Simulation summary

Task: estimate the r2SCAN + harmonic transition-state theory result for a regular hafnium–oxygen bond near the interface of monoclinic HfO₂(001) on amorphous SiO₂ (0.1 Å into the monoclinic HfO2 from interface 2, total charge 0, reaction: among the atoms of Hf-O + H2, a step that breaks Si-O and H-H and forms Si-H, Si-O and O-H) (remark: one path at one site in one model; a more direct path may be much lower; only H's modes are counted; no tunnelling; not checked against measurements).
Answer: kinetic isotope effect on the forward rate, hydrogen over deuterium (at 125 °C) 1.1, kinetic isotope effect on the forward rate, hydrogen over deuterium (at 400 °C) 1.5, kinetic isotope effect on the reverse rate, hydrogen over deuterium (at 125 °C) 2.9 and kinetic isotope effect on the reverse rate, hydrogen over deuterium (at 400 °C) 2.0

Task: estimate the HSE06 result for Mo replacing Sb (Mo_{Sb}) in stibnite antimony sulfide (space group Pnma) (at the 4c position, 5 × S at ⟨d⟩ = 2.70 Å) (remark: less sure for a partly filled d or f shell; the carriers may be the host's own).
Answer: transition level above valence band (0/-2) 1.53 eV and transition level below conduction band (0/-2) 0.31 eV

Task: estimate the HSE06 result for an N vacancy with added H near the interface of pseudomorphic Al0.25Ga0.75N on GaN(0001) (1.6 Å into the Al0.25Ga0.75N from interface 2, the N face, (000-1), of GaN against Al0.25Ga0.75N) (remark: one site in one model).
Answer: net spin moment (charge state +1) 1 μB, length of the H atom's shortest bond, to Ga (charge state +1) 1.774 Å, intrinsic atomic orbital (IAO) charge of the H atom (charge state +1) -0.18 e and largest Hirshfeld spin of one atom, on Ga (charge state +1) 0.23 μB

Task: estimate the HSE06 band edges on the r2SCAN+rVV10 line-up result for a short-circuited Rh(111)/Hf₀.₅Zr₀.₅O₂(111)/Rh(111) capacitor with the film in the ferroelectric Pca2_1 phase (6 cation planes thick, ordered alloy, fcc Rh strained to fit the film, abrupt single-domain model, polarization counted from cubic fluorite, with 1/2 O added for each outermost cation at its top interface, polarized toward the top interface) (remark: this method missed its lab check).
Answer: electron barrier (interface that the polarization points away from) 2.62 eV, electron barrier (interface that the polarization points toward) 3.26 eV, hole barrier (interface that the polarization points away from) 3.14 eV and hole barrier (interface that the polarization points toward) 2.50 eV

Q: What does BEEF-vdW + harmonic transition-state theory on rescaled rev-vdW-DF2 geometries and vibrations give for inward hopping of O at the Si termination of tetragonal MoSi₂(112) (most weakly bound O adatom at a coverage of 9.7 atoms/nm² (8 per cell), the rest remaining adsorbed, from its most stable surface site to its most stable subsurface site within 2.15 Å of the surface) (remark: not checked against measurements; the layer reconstructs the surface, and other reconstructions may be lower; metastable, as a structure with another adatom moved lies lower)?
A: The log10 of the rate constant in s⁻¹ (200 °C) is -1.8, the log10 of the rate constant in s⁻¹ (300 °C) is 0.8 and the log10 of the rate constant in s⁻¹ (400 °C) is 2.6.

Q: What does r2SCAN+rVV10 give for one Ne atom in a-MgSiO₃ (site of lowest insertion energy in one supercell, nearest atom of the unperturbed glass 2.51 Å from its center, tightest contact Ne–Mg 2.49 Å) (remark: not checked against measurements; a learned potential made the glass; bonds of the glass change)?
A: The solution energy (from the free gas, negative if bound) is -0.13 eV and the zero-point correction to the solution energy is 0.02 eV.

Task: estimate the HSE06-D3(BJ)//r2SCAN+rVV10 result for the etch reaction GaF3(s) + 2 Hdmae(g) → GaF(dmae)2(g) + 2 HF(g) (dmae = 2-dimethylaminoethoxide) of GaF₃ (bulk) (space group R-3c) (remark: only r2SCAN+rVV10 has a lab check's verdict).
Answer: overall reaction energy per atom removed 1.25 eV

Task: estimate the PBEsol result for the band of the Si-H stretch of SiH bonded to three Si (one mode per cell) beside the reacting site before the step H2O(g) → OH* + H* (at the two atoms of one dimer (bare Si and bare Ge)) on Si(001)-2×1 with all other surface sites capped by H (A_cell = 2.4 nm²).
Answer: mean length of the stretching bonds 1.506 Å

Task: estimate the r2SCAN ΔSCF on HSE06 geometries result for an O atom (bonded to 1 H at 0.96 Å and 1 Si at 1.64 Å with an angle of 114°; bonded to the added H; 1.7 Å into the amorphous SiO2 from the interface) at interstitial H (charge 0; spin moment 1 μB; 1.8 Å into the amorphous SiO2 from the interface) in a stack of SiO₂/4H-SiC(1-100) stack (remark: atoms' shifts narrowly missed their lab check; one small model of the interface; the mean of any spin-split line; its carriers may lie in a trap of the stack's own; the H stays a proton, with its electrons on the stack's own atoms).
Answer: core-level O 1s binding-energy shift (relative to the same atom without the defect) 0.19 eV

Q: What does r²SCAN give for the vacancy-Zn pair (V_{Ga}–Zn_{Ga}) in IGZO (space group P2/m) (no cation disorder, net spin moment 0 μB in charge state -2 and 1 μB in charge state -3, charge state -2 being a metastable configuration) (remark: one charge is never the lowest (negative U); may be a broken-symmetry spin state; the pair isn't bound at some charges; such energies were too low in their lab check)?
A: The vertical emission energy if radiative (electron capture at charge -2) is 0.45 eV, the vertical photoionization energy (electron release from charge -3) is 1.29 eV, the vertical emission energy if radiative (hole capture at charge -3) is 0.50 eV and the vertical photoionization energy (hole release from charge -2) is 1.34 eV.

Q: What does TASK on r2SCAN+rVV10 geometries give for (111)-oriented polar orthorhombic HfO₂ (space group Pca2_1) between short-circuited (0001)-oriented ruthenium electrodes (6 cation planes thick, hcp Ru strained to fit the film, abrupt single-domain model, polarization counted from cubic fluorite, with 1/2 O removed for each outermost cation at its top interface, at the top electrode) (remark: the same calculation in r2SCAN+rVV10 missed its lab check; includes any change in the interface's bonding)?
A: The change in the electron barrier on polarization switching (pointing away from the electrode minus toward it) is 0.10 eV.

Q: What does rev-vdW-DF2 give for an ordered monolayer of the thiol C6HF5S (R-SH → RS* + ½ H2, R = pentafluorophenyl) on bare W(110) (3.54 molecules per nm², 2 per cell) (remark: not checked against measurements; a packing with broken molecules is lower, so the layer may not last)?
A: The reaction energy per molecule (from the uncoated surface and the gas, negative if favourable) is -2.62 eV and the reaction energy per area (from the uncoated surface and the gas, negative if favourable) is -9.3 eV/nm².

Task: estimate the r2SCAN+rVV10 result for a Cl atom (bonded to Mo; accepting 2 H bonds from O; one of 4 alike) of intact adsorbed MoCl5 on am-Al₂O₃ with a surface OH concentration of 7.2 per nm² (areal coverage of 0.90 per square nanometer) (remark: one small patch, and a learned potential made the glass; the surface is metastable, as it has a lower form).
Answer: bond length Cl-Mo 2.35 Å, shortest hydrogen-bond length from H to its acceptor (accepted from O) 2.51 Å and height above the adsorbate-free surface's top heavy atom 1.4 Å

Task: estimate the r2SCAN molecular dynamics result for the recoil ejection of MoCl from the surface of initially adsorbate-free Mo(110) slab with Cl added at an areal density of 3.6 nm⁻² (recoil of 9.604 eV along the outward normal given to the entire MoCl group with the ligands it shares with neighbours, 10 Mo–Mo and 2 Cl–Mo surface bonds, Mo 1.92 Å beneath the top atom, cell area 0.84 nm², 0 K, one trajectory).
Answer: gain in potential energy (at 146.63 fs) 7.64 eV, gain in potential energy (at 186.82 fs) 7.84 eV and gain in potential energy (at 235.14 fs) 8.23 eV

Task: estimate the DD-r2SCAN result for F on O's site next to Nb on Zr's site in monoclinic ZrO2 (space group P21/c) (in its lowest form at each charge) (remark: the supercell may bias an open shell's anisotropy; not checked against measurements).
Answer: slope of the formation energy with tensile biaxial strain in the (001) plane (charge 0) 4 meV/% and slope of the formation energy with tensile strain under uniaxial stress along [100] (charge 0) -26 meV/%

Q: What does r²SCAN give for a Ga atom (bonded to 4 O; 2.53 Å from the defect) at an O vacancy (charge +2; the missing O was bonded to 1 In and 2 Ga; nearest metals Ga at 2.4 Å, In at 2.5 Å, Ga at 2.5 Å, Zn at 2.9 Å and Zn at 3.3 Å) in amorphous In-Ga-Zn oxide (In:Ga:Zn = 1:3:2) (remark: such values missed their lab check; a learned potential made the glass)?
A: The quadrupole coupling C_Q of ⁷¹Ga is -29.6 MHz and the field-gradient asymmetry η is 0.63.

Q: What does HISS give for interstitial O in amorphous In-Zn oxide (In:Zn = 2:1) (at a site where it rests at charge 0 as a peroxide ion, with O bonded to In at 2.11 Å, In at 2.23 Å, and O bonded to Zn at 1.97 Å, In at 2.20 Å, Fermi level at the conduction band minimum, against ½O2) (remark: a learned potential made the glass; not checked against measurements, and a related check on crystals missed; one site in one model; includes a lasting rearrangement of the glass)?
A: The formation energy (charge -2) is -1.72 eV.

Task: estimate the HSE06 on r2SCAN geometries result for an O atom (bonded to 1 In and 4 Zn; 2.83 Å from the defect) at interstitial H (charge -1; as H on metal; nearest metals Zn at 1.7 Å, Zn at 1.9 Å, Zn at 2.5 Å, Zn at 2.8 Å and Zn at 3.1 Å) in a-InGaZnO (In:Ga:Zn = 2:1:3) (remark: such values missed their lab check; a learned potential made the glass; usually not the lowest form at this charge; includes a lasting rearrangement of the glass).
Answer: quadrupole coupling C_Q of ¹⁷O 1.82 MHz

Q: What does r2SCAN+rVV10 give for a bilayer of GaSe-type GaInS2 (S-In-Ga-S from the bottom) on PtSe2 sliding from AbC AbbA to AbC BccB stacking (stacking notation starts at the bottom, capitals mark anions, common in-plane lattice imposed on the layers) (remark: not checked against measurements; the shear stress is rough)?
A: The peak interlayer shear stress (out of AbC BccB stacking) is 315 MPa.

Task: estimate the PBEsol ΔSCF on r2SCAN geometries result for the H-C pair (Hᵢ–C_{P}) in ZB indium phosphide (charge 0, atom: C with 1 H at 1.11 Å and 3 In at 2.22 Å, part of the defect) (remark: such values missed their lab check; one k-point can split like atoms by about 0.3 eV).
Answer: core-level C 1s binding-energy shift (relative to C on P's site at charge -1) 0.31 eV

Task: estimate the ωB97M-V/SMD//B3LYP-D4 with no outer waters result for [Ti(HPO₄)₂(OH)₂(H₂O)]2− in water (distorted octahedral, singlet, ligand bound by 3 phosphoryl O, protonated at phosphoryl O ×2; ligand, in any protonation state: phosphate).
Answer: intrinsic atomic orbital charge on Ti 1.46 e, mean intrinsic atomic orbital charge per HPO4 ligand -1.41 e, intrinsic atomic orbital charge on the water ligand 0.06 e, mean intrinsic atomic orbital charge per hydroxide ligand -0.36 e and intrinsic atomic orbital charge on the most positive H 0.418 e

Q: What does PBEsol + Landauer transport give for F solute at the fcc Cu Σ3 (112)[1-10] STGB (sitting substitutionally on Cu positions, solute excess counted as 3.19 solute atoms per nm²) (remark: the same calculation in r2SCAN missed its lab check on pure metals' clean boundaries; the solute changed the boundary's structure; may not be converged)?
A: The specific resistance added to the clean boundary's is 0.388 fΩ m², the specific resistance is 0.492 fΩ m², the mean electron reflection probability is 35.7 % and the Landauer conductance per area is 0.7257 ×10¹⁵ S/m².

Task: estimate the r2SCAN with a full core hole result for an O atom (neighbours Zn at 2.03 Å (which has 5 O), In at 2.11 Å (5 O), In at 2.16 Å (6 O), In at 2.28 Å (7 O)) in a-InGaZnO (In:Ga:Zn = 10:1:1) (sample 6, generated by quenching, no defect introduced, smeared by 1 eV, energy axis anchored to the peak position measured for ZnO) (remark: such values missed their lab check; a learned potential made the glass).
Answer: onset of the O K-edge absorption (where the cross-section reaches 0.25 Mb) 531.37 eV, centroid of the O K-edge absorption (over 528 to 548 eV) 538.62 eV, peak energy of the O K-edge absorption (1st of 3 peaks) 534.0 eV, peak energy of the O K-edge absorption (2nd of 3 peaks) 538.3 eV and peak energy of the O K-edge absorption (3rd of 3 peaks) 545.6 eV

Q: What does binary-encounter-Bethe (BEB) theory on G0W0 levels//ωB97X-D3(BJ) give for gaseous POBr3 (name: tribromooxophosphorus) (remark: not checked against measurements)?
A: The electron energy at the peak of the ionization cross section is 68 eV.

Task: estimate the r²SCAN result for an O vacancy near the interface of Al2O3 on In-terminated InAs(001) (3.2 Å into the amorphous Al2O3 from interface 2, the lower cation-terminated (001) face of InAs against Al2O3, at a site bonded to 3 Al, Fermi level at the VBM of InAs, against O2 molecules) (remark: one site in one model; not checked against measurements).
Answer: formation energy (charge +1) 5.90 eV

Q: What does r²SCAN give for interstitial Ni at the threading screw (c-type) dislocation in AlN (space group P63mc) (Burgers vector [0001], line along [0001], lowest core structure found, one defect per 10.0 Å of line)?
A: The distance from Ni to its nearest atom (in the bulk, charge +1) is 1.97 Å, the Löwdin charge of Ni (in the bulk, charge +1) is 0.86 e and the Hirshfeld moment of Ni (in the bulk, charge +1) is 0.79 μB.

Task: estimate the HSE06 result for the Ga-Ga pair (Ga_{Si}–Ga_{Si}) in zinc-blende SiGe (space group F-43m) (an ordered alloy, charge -1, spin 1/2, about C2v symmetry, nucleus: Ge with 3 Si at 2.39 to 2.40 Å and 1 Ga at 2.45 Å, 3.92 Å from the atom with the most spin, mean of 2 alike) (remark: the cell is far too small for this state).
Answer: net spin on the atom (in its Voronoi cell) 0.057 electrons, net s spin on the atom (in its PAW sphere) 0.003 electrons, net p spin on the atom (in its PAW sphere) 0.034 electrons and net d spin on the atom (in its PAW sphere) 0.001 electrons

Task: estimate the binary-encounter-Bethe (BEB) theory on G0W0 levels//ωB97X-D3(BJ) result for gaseous Mg(tBu)Cl (name: (tert-butyl)chloromagnesium) (remark: not checked against measurements).
Answer: total electron-impact ionization cross section at 10 eV 0.289 Å², total electron-impact ionization cross section at 12 eV 0.905 Å², total electron-impact ionization cross section at 15 eV 3.22 Å², total electron-impact ionization cross section at 20 eV 7.71 Å², total electron-impact ionization cross section at 30 eV 13.6 Å² and total electron-impact ionization cross section at 50 eV 17.9 Å²

Task: estimate the HSE06-D3(BJ)//r2SCAN+rVV10 result for the reaction N-H* + SiH2(NMe2)2 → N-SiH2(NMe2)* + HNMe2 (first ligand exchange) on (0001) face of β-Si₃N₄ bearing 6.0 NH₂ and 6.0 NH per 100 Å² (lateral cell size 1.50 nm²).
Answer: theoretical gap of the thin slab with its surface states (before the step) 4.14 eV, highest occupied level of the slab (before the step, relative to vacuum) -4.87 eV, lowest unoccupied level of the slab (before the step, relative to vacuum) -0.73 eV, theoretical gap of the thin slab with its surface states (at the transition state) 4.36 eV, theoretical gap of the thin slab with its surface states (after the step, with any gaseous product gone) 4.26 eV and highest occupied level of the slab (after the step, with any gaseous product gone, relative to vacuum) -5.10 eV

Q: What does B3LYP-D4/C-PCM give for the first transition state in the aqueous cleavage of the Mo-N bond of MoO2(OH)-NHMoO2OH (a cluster model of the oxidised surface of a nitride of Mo) by F⁻ (3 further explicit waters, etchant at 1 mol/L, a path on which the metal first binds the new group; at this point: Mo-F forms and H transfer)?
A: The Mo-N distance (bond to the leaving group) is 2.066 Å, the magnitude of the imaginary frequency is 99 cm-1, the Mo-F distance (forming bond) is 2.577 Å and the angle between the forming bond and the bond to the leaving group is 70 degrees.

Task: estimate the r²SCAN result for the 11 non-hydroxyl O atoms (those within 4 Å of the defect) at interstitial H (charge +1; as a hydroxyl; nearest metals Zn at 2.4 Å, Zn at 2.5 Å, Zn at 2.5 Å, Zn at 2.6 Å and Zn at 2.8 Å) in amorphous Ga-Zn oxide (Ga:Zn = 1:5) (remark: not checked against measurements; a learned potential made the glass; includes a lasting rearrangement of the glass; without the cell's charged background, about 0.2 eV higher per unit of positive charge).
Answer: mean initial-state O 1s binding-energy shift (relative to the same atoms without the defect) 0.02 eV

Task: estimate the r2SCAN+rVV10 result for Pd_3 cluster on the hydroxylated (-111) surface of monoclinic HfO₂ with 2.3 nm⁻² terminal OH and 2.3 nm⁻² bridging OH (most stable configuration found, no reaction with the surface) (remark: this method missed its lab check; this method wrongly makes the bulk metal magnetic).
Answer: energy per atom relative to the bulk metal 1.86 eV